Al₂O₃ (amorphous, 7.2 surface OH per nm²), surface Al atom (bonded to 4 O, and to F of the adsorbate; 1.5 Å below the adsorbate-free surface's top heavy atom) beside reacted SF4 (split into F2OS (with O from the slab, with no bond to the surface), HF (with H from the slab, with no bond to the surface) and F (on Al)), adsorption density 0.90 nm⁻² by r2SCAN on r2SCAN+rVV10 geometries (remark: one small patch, and a learned potential made the glass; the surface is metastable, as it has a lower form; other products may be lower) -> Bader charge on Al in the ground state 2.51 e, net Bader charge of the core-ionized aluminum atom, core-hole charge included 2.98 e